At the PBEsol on HSE06 geometries level, Cr substituting for Si in 4H-SiC (4H polytype, charge -1, spin 3/2, on the quasi-cubic site of Si, about Cs symmetry, nucleus: Si with 4 C at 1.86 to 1.90 Å, 3.05 Å from the atom with the most spin, mean of 2 alike) shows a net spin on the atom (in its Voronoi cell) of 0.009 electrons.
According to PBEsol on HSE06 geometries, an Ag substitutional in diamond cubic Si (charge -2, spin 1/2, about C1 symmetry, nucleus: Si with 4 Si at 2.36 to 2.37 Å, 3.85 Å from the atom with the most spin) has a net spin on the atom (in its Voronoi cell) of 0.027 electrons.
At the DFT-HSE06 level, the In-vacancy pair (In(Hf)–V(O)) in monoclinic HfO2 (charge -2, spin 1/2, on the O site with 3 Hf at a mean 2.08 Å, about C1 symmetry, nucleus: Hf with 7 O at 2.04 to 2.26 Å, 3.57 Å from the atom with the most spin) shows a net spin on the atom (in its Voronoi cell) of 0.008 electrons and a net d spin on the atom (in its PAW sphere) of 0.008 electrons.
According to PBEsol on HSE06 geometries, P on Si's site next to interstitial F in α-quartz SiO2 (space group P3221) (charge +1, spin 1/2, about C1 symmetry, nucleus: P with 4 O at 1.51 to 1.53 Å, part of the defect, 6.15 Å from the atom with the most spin) (remark: HSE06, which gave the structure, may spread the hole too far) has a net spin on the atom (in its Voronoi cell) of 0.000 electrons.